| Crystal | Symmetry | Case | Theory | Remark | Result |
|---|---|---|---|---|---|
| Fe5CoPd2Ni2 intermetallic | P4/mmm, tetragonal | - | PBEsol+DMFT | - | largest persistent d-electron local moment in the paramagnet 2.596 μB; maximum instantaneous local moment of a d shell 2.793 μB |
| Ni3P2 (nickel phosphide) | P-4m2, tetragonal | +3% axial strain in the [100] direction | PBEsol+DMFT | - | largest persistent d-electron local moment in the paramagnet 0.073 μB; maximum instantaneous local moment of a d shell 1.022 μB; quasi-particle mass in units of the bare band mass 1.220 |
| BiFeO3 | P4mm | +1.2% uniaxial strain along [110] | PBEsol+DMFT | - | largest persistent d-electron local moment in the paramagnet 4.665 μB; maximum instantaneous local moment of a d shell 4.696 μB |
| LaNi7O12 (lanthanum nickel oxide) | Im-3, cubic | - | PBEsol+DMFT | - | largest persistent d-electron local moment in the paramagnet 1.115 μB; maximum instantaneous local moment of a d shell 1.434 μB |
| SnNi3S4 (tin nickel sulfide) | P-43m, cubic | - | PBEsol+DMFT | - | largest persistent d-electron local moment in the paramagnet 0.233 μB; maximum instantaneous local moment of a d shell 1.048 μB; quasi-particle mass in units of the bare band mass 1.620 |
| Cr2S3Se | P3m1, trigonal | +1% (0001) biaxial strain, out-of-plane dimension fixed | PBEsol+DMFT | - | largest persistent d-electron local moment in the paramagnet 0.141 μB; maximum instantaneous local moment of a d shell 1.967 μB |
| CrMoN2 (chromium molybdenum nitride) | P4/mmm, tetragonal | - | PBEsol+DMFT | - | largest persistent d-electron local moment in the paramagnet 2.274 μB; maximum instantaneous local moment of a d shell 2.746 μB |
| NbWCo10 intermetallic | P312, trigonal | external pressure of 1.5 GPa | PBEsol+DMFT | - | largest persistent d-electron local moment in the paramagnet 0.475 μB; maximum instantaneous local moment of a d shell 1.733 μB; quasi-particle mass in units of the bare band mass 1.685 |
| FeCo2PtNi4 intermetallic | Pmmm, orthorhombic | - | PBEsol+DMFT | - | largest persistent d-electron local moment in the paramagnet 2.440 μB; maximum instantaneous local moment of a d shell 2.702 μB |
| CdMn3Se2Te2 | R3m | at 1.5 GPa | PBEsol+DMFT | not the ground state | largest persistent d-electron local moment in the paramagnet 4.429 μB; maximum instantaneous local moment of a d shell 4.477 μB |
| MnCu2Zn intermetallic | P4/mmm, tetragonal | (001)-plane biaxial strain: -1.5% | PBEsol+DMFT | - | largest persistent d-electron local moment in the paramagnet 3.203 μB; maximum instantaneous local moment of a d shell 3.417 μB |
| Mg2Nb2Sc intermetallic | I4/mmm, tetragonal | cell parameters taken from Mg2Hf2Sc | PBEsol+DMFT | - | largest persistent d-electron local moment in the paramagnet 0.235 μB; maximum instantaneous local moment of a d shell 1.863 μB; quasi-particle mass in units of the bare band mass 1.157 |